Calculated properties

DD-PBE0 on HSE06 geometries gives a Na-on-Al substitution in sapphire (aluminum oxide) (charge -1, spin 1/2, about C1 symmetry, nucleus: Al with 6 O at 1.81 to 2.04 Å, 1.88 Å from the atom with the most spin) an aluminum-27 nuclear quadrupole coupling eQV_zz/h of -4.66 MHz and a net unpaired spin inside the atomic Voronoi polyhedron of -0.009 electrons.
r²SCAN-D4/SMD//B3LYP-D4 predicts that the aqueous Si-N bond scission in Si(OSiH3)2(NH2)-NHSiH3, a silicon oxynitride cluster, by HF in the presence of H3PO4 (3 further explicit waters, etchant at 1 mol/L, its parts already together, associative path) (remark: this method missed its lab check; in ωB97M-V/SMD it lies below a neighboring minimum, so is no barrier from that side) has a ΔG_rel(TS6) vs. separated reactants, H transfer, 25 °C of -49.4 kJ/mol.
ωB97X-D3(BJ) predicts that the gas-phase ligand exchange Ni(acac)2 + AlI3 → Ni(acac)I + Al(acac)I2 (acac: acetylacetonate) (remark: a ground state's spin is unsure) has an internuclear separation of the reacting Ni–O bond in the first reactant of 1.93 Å, a Mayer bond order of the reacting Ni-O bond in the first reactant of 1.03 and a Hirshfeld charge of Ni in the first reactant of 0.42 e.
transition-state theory on RPBE with r²SCAN+rVV10's prefactor gives a single Ag adatom on Al(110) (remark: the same calculation in r2SCAN+rVV10 missed its lab check on barriers) a rate constant k_hop(25 °C) per path, second easiest direction of 85 s⁻¹, a rate constant k_hop(100 °C) per path, second easiest direction of 11000 s⁻¹, a rate constant k_hop(250 °C) per path, second easiest direction of 2.9e+06 s⁻¹ and a rate constant k_hop(400 °C) per path, second easiest direction of 6.4e+07 s⁻¹.
LAK ΔSCF on r²SCAN geometries gives the O atom (of those within 4 Å) whose 1s level changes most at an O vacancy holding one H (charge -1; with two electrons trapped on metals) in amorphous gallium-zinc oxide (5:1 Ga:Zn) (remark: not checked against measurements; a learned potential made the glass; some sites include a lasting rearrangement of the glass) a 1-sigma scatter of the oxygen 1s core-electron binding energy shift (ΔCEBE) across 27 sites of 0.48 eV.
PBEsol ΔSCF on r²SCAN+rVV10 geometries gives an O atom (bonded to 2 O, and to Ti of the surface) of intact adsorbed O3 on TiN(111), with a full layer of NH in the places of the next N (coverage 1.08 per nm²) (remark: not checked against measurements; an idealized termination; at best metastable, as a reacted form is lower; a bond of the surface opens) a core-level O 1s binding-energy shift (relative to O bonded to 2 O in gaseous O3, after adding the adsorbate-free surface's work function) of -10.59 eV.
r²SCAN gives the pair of substitutional Al on the Si site and off-centre substitutional N on the Ni site in nickel monosilicide (NiSi) in Pnma (MnP type structure, 96-site supercell) (remark: not checked against measurements; may include binding to the vacancy beside N; the interaction reaches far, so further shells and periodic images may matter; only an order of magnitude, with no vibrational entropy) a base-10 logarithm of the mass-action constant for pair formation at 100 °C (dilute solution, concentrations per host atom) of 5.9 and a base-10 logarithm of the mass-action constant for pair formation at 400 °C (dilute solution, concentrations per host atom) of 3.6.
r²SCAN predicts that a N–Te defect pair (N_i–Te_Si) in silicon (Si) (in its lowest form at each charge) has an algebraically smallest eigenvalue of P_ij, the elastic dipole tensor, in the +1 charge state with E_F at the valence-band edge (positive if the crystal expands) of 8.6 eV, a median eigenvalue of P_ij for q = +1 and E_F = E_v (positive = lattice expansion) of 8.8 eV and a largest principal elastic dipole component, q = +1, Fermi level referenced to and set at the VBM (positive sign for lattice dilation) of 22.9 eV.